baddeleyite (zirconia), complex formed by a silicon substitutional on zirconium and an aluminum substitutional on zirconium, charge 0, spin 1/2, about C1 symmetry, nucleus: Zr with 7 O at 2.07 to 2.22 Å, 2.22 Å from the atom with the most spin by r2SCAN on HSE06 geometries (remark: a lower, rearranged state exists; the isotropic part lacks core polarization; in a test radical the isotropic part was over 25% off the all-electron value) -> axial ⁹¹Zr hyperfine coupling b (A∥ = a + 2b) 0.68 MHz